First-principles data

tetragonal RhCu2Al3 in P4/mmm, no. 123, Ge_Al (next to 6 Al, 4 Cu and 4 Rh), on 1 of 12 sublattice sites by optB86b-vdW => density of states within about 0.4 eV of the Fermi energy 0.343 states/eV per atom
Ti3Nb3Ge4 in Amm2, neutral Ge vacancy (site 1 of 3), 40-atom cell by EV93 => density of states within about 0.4 eV of the Fermi energy 0.535 states/eV per atom